Simulation summary

When HI(ads) on Ni₂Al₃(101̄1) with Al termination is calculated with rev-vdW-DF2 (remark: some starts fell apart, so it may be short-lived), the adsorption-induced change in zero-point energy is 0.01 eV, the net Bader charge of the adsorbate is -0.21 e, the ΔΦ upon adsorption (1 adsorbate per 1.21 nm²) is -0.09 eV and the highest unscaled harmonic adsorbate frequency ω_max is 1661 cm^-1.